Calculated properties

| formula | symmetry | theory | result |
|---|---|---|---|
| Zr2AuCu | Cmmm | LDA | near-Fermi-level density of states (DOS, window half-width ≈ 0.2 eV) 1.026 states/eV per atom; average v<sub>F</sub> 4.714 10⁵ m/s |
| TiNbCoAl<sub>5</sub> intermetallic | P4/mmm | PBEsol | near-Fermi-level density of states (DOS, window half-width ≈ 0.2 eV) 0.650 states/eV per atom; Voigt–Reuss–Hill shear modulus 81.07 GPa; Young's modulus (Voigt–Reuss–Hill average) 202.5 GPa; second-order elastic constant C<sub>11</sub> 205.6 GPa; second-order elastic constant C<sub>12</sub> 133.2 GPa; second-order elastic constant C<sub>13</sub> 75.68 GPa |
| Ge<sub>3</sub>SiTi<sub>2</sub> | C2 | HSE06 | near-Fermi-level density of states (DOS, window half-width ≈ 0.2 eV) 0.286 states/eV per atom |
| yttrium aluminum boride (YAlB) | Cmcm | OFR2 | near-Fermi-level density of states (DOS, window half-width ≈ 0.2 eV) 0.526 states/eV per atom |